Q: What does DFT-r2SCAN give for a neutral vacancy on the Si sublattice in C49 HfSi2 (Cmcm, no. 63) (site 4c at 0 0.45 0.25, Si-rich)?
A: The unrelaxed defect formation energy is 1.04 eV.

Task: estimate the r2SCAN+rVV10 result for a neutral vacancy on the Se sublattice in Bi3SbSe6 (P2_1/m, no. 11) (site 2e at 0.23 0.25 0.26, Se-rich).
Answer: unrelaxed defect formation energy 1.98 eV and change in net magnetic moment 0.0 μ_B

Q: What does DFT-r2SCAN give for a neutral vacancy on the O sublattice in SrTi(PO4)2 (C2/c, no. 15) (site 8f at 0.05 0.28 0.1, O-rich)?
A: The unrelaxed defect formation energy is 4.86 eV and the change in net magnetic moment is 0.0 μ_B.

Task: estimate the DFT-r2SCAN result for a neutral Si vacancy in Ba3Si6O9N4 (P3) (site 3d at 0.04 0.79 0.48, Si-rich).
Answer: unrelaxed defect formation energy 14.03 eV and change in net magnetic moment 2 μ_B

Q: What does DFT-r2SCAN give for a neutral vacancy on the Ba sublattice in BaAu3In3 (Pmmn, no. 59) (Ba-rich)?
A: The unrelaxed defect formation energy is 3.62 eV.

Task: estimate the DFT-r2SCAN result for a neutral Si vacancy in Nb3Si2 (P4/mbm) (Si-rich).
Answer: unrelaxed defect formation energy 2.50 eV and change in net magnetic moment 0.0 μ_B

Q: What does DFT-r2SCAN give for a neutral vacancy on the C sublattice in Ti3SiC2 (P6_3/mmc, no. 194) (C-rich)?
A: The unrelaxed defect formation energy is 2.93 eV and the change in net magnetic moment is 0.0 μ_B.

Task: estimate the DFT-r2SCAN result for a neutral vacancy on the Mn sublattice in MnCu7 (Fm-3m, no. 225) (Mn-rich).
Answer: unrelaxed defect formation energy 1.13 eV and change in net magnetic moment 4.4 μ_B

Task: estimate the DFT-r2SCAN result for a neutral vacancy on the O sublattice in perovskite LaLuO3 (site 8d at 0.2 0.56 0.69, O-rich).
Answer: unrelaxed defect formation energy 6.96 eV and change in net magnetic moment 0.0 μ_B

Task: estimate the DFT-r2SCAN result for a neutral vacancy on the Sn sublattice in CaPtSn (Pnma, no. 62) (Sn-rich).
Answer: unrelaxed defect formation energy 2.70 eV and change in net magnetic moment 0.0 μ_B

Q: What does DFT-r2SCAN give for a neutral vacancy on the Cr sublattice in Cr2GaC (P6_3/mmc, no. 194) (Cr-rich)?
A: The unrelaxed defect formation energy is 2.56 eV and the change in net magnetic moment is 2.6 μ_B.

Q: What does DFT-r2SCAN give for a neutral vacancy on the Pd sublattice in NiPd4 (I4/mmm, no. 139) (site 4e at 0 0 0.2, Pd-rich)?
A: The unrelaxed defect formation energy is 1.40 eV and the change in net magnetic moment is 0.2 μ_B.

Q: What does r2SCAN+rVV10 give for a neutral vacancy on the As sublattice in Ca4AsNTe (Cmcm, no. 63) (As-rich)?
A: The unrelaxed defect formation energy is 4.62 eV.

Q: What does r2SCAN+rVV10 give for a neutral vacancy on the S sublattice in Ba3TiS5 (I4/mcm, no. 140) (site 4c at 0 0 0, S-rich)?
A: The unrelaxed defect formation energy is 4.05 eV.

Task: estimate the DFT-r2SCAN result for a neutral vacancy on the Ba sublattice in BaMgGe (P4/nmm, no. 129) (Ba-rich).
Answer: unrelaxed defect formation energy 2.77 eV

Task: estimate the DFT-r2SCAN result for a neutral vacancy on the Ru sublattice in tetragonal Ru2Sn3 (site 2a at 0 0 0.25, Ru-rich).
Answer: unrelaxed defect formation energy 1.76 eV and change in net magnetic moment 0.0 μ_B

Q: What does DFT-r2SCAN give for a neutral Sr vacancy in SrCu2O4 (I41/a) (Sr-rich)?
A: The unrelaxed defect formation energy is 10.67 eV and the change in net magnetic moment is 2 μ_B.

Q: What does r2SCAN+U give for a neutral vacancy on the C sublattice in calcite-type CoCO3 (C-rich)?
A: The unrelaxed defect formation energy is 9.99 eV and the change in net magnetic moment is 0.0 μ_B.

Task: estimate the DFT-r2SCAN result for a neutral vacancy on the Na sublattice in Na2SrCd2 (I4/mmm, no. 139) (Na-rich).
Answer: unrelaxed defect formation energy 0.69 eV

Task: estimate the r2SCAN+rVV10 result for a neutral vacancy on the O sublattice in C14H20N2NaO2P (Cc, no. 9) (site 4a at 0.49 0.06 0.48, O-rich).
Answer: unrelaxed defect formation energy 5.15 eV and change in net magnetic moment 0.0 μ_B

Q: What does DFT-r2SCAN give for a neutral vacancy on the O sublattice in YScO3 (Ibca, no. 73) (site 16f at 0.11 0.15 0.87, O-rich)?
A: The unrelaxed defect formation energy is 7.03 eV and the change in net magnetic moment is 0.0 μ_B.

Q: What does r2SCAN+rVV10 give for a neutral vacancy on the Mo sublattice in Mo2SeS3 (P3m1, no. 156) (site 1b at 1/3 2/3 0.49, Mo-rich)?
A: The unrelaxed defect formation energy is 6.88 eV and the change in net magnetic moment is 0.0 μ_B.

Q: What does DFT-r2SCAN give for a neutral vacancy on the Al sublattice in Fe2Al3Si (Fd-3m, no. 227) (Al-rich) (remark: ends as Fe on Al's site beside a vacancy of Fe)?
A: The unrelaxed defect formation energy is 1.74 eV and the change in net magnetic moment is 1.2 μ_B.

Q: What does r2SCAN+rVV10 give for a neutral vacancy on the Cd sublattice in Cd2TeSe (P3m1, no. 156) (site 1b at 1/3 2/3 0.47, Cd-rich)?
A: The unrelaxed defect formation energy is 3.19 eV and the change in net magnetic moment is 0.0 μ_B.

Q: What does DFT-r2SCAN give for a neutral Ca vacancy in CaInIrO6 (P-31c) (Ca-rich)?
A: The unrelaxed defect formation energy is 10.54 eV and the change in net magnetic moment is -2 μ_B.

Task: estimate the r2SCAN+rVV10 result for a neutral vacancy on the Te sublattice in m-GaTe (site 4i at 0.34 0 0.32, Te-rich).
Answer: unrelaxed defect formation energy 3.27 eV and change in net magnetic moment 0.0 μ_B

Task: estimate the DFT-r2SCAN result for a neutral C vacancy in Ti2AlC MAX phase (P63/mmc) (C-rich).
Answer: unrelaxed defect formation energy 3.44 eV and change in net magnetic moment 0.0 μ_B

Q: What does DFT-r2SCAN give for a neutral vacancy on the C sublattice in Ti5C4N (Immm, no. 71) (site 4j at 0.5 0 0.1, C-rich)?
A: The unrelaxed defect formation energy is 1.54 eV and the change in net magnetic moment is 0.0 μ_B.

Q: What does DFT-r2SCAN give for a neutral S vacancy in Hg2ZnS3 (P3m1) (site 1a at 0 0 0.25, S-rich)?
A: The unrelaxed defect formation energy is 2.00 eV and the change in net magnetic moment is 0.0 μ_B.

Q: What does DFT-r2SCAN give for a neutral vacancy on the Cd sublattice in Nd2CdGe2 (P4/mbm, no. 127) (Cd-rich)?
A: The unrelaxed defect formation energy is 1.34 eV.

Q: What does DFT-r2SCAN give for a neutral vacancy on the P sublattice in beta-WP2 (site 4a at 0 0.43 0.88, P-rich)?
A: The unrelaxed defect formation energy is 3.74 eV and the change in net magnetic moment is 0.0 μ_B.

Task: estimate the DFT-r2SCAN result for a neutral vacancy on the Sb sublattice in Ga8SbAs7 (F-43m, no. 216) (Sb-rich).
Answer: unrelaxed defect formation energy 3.32 eV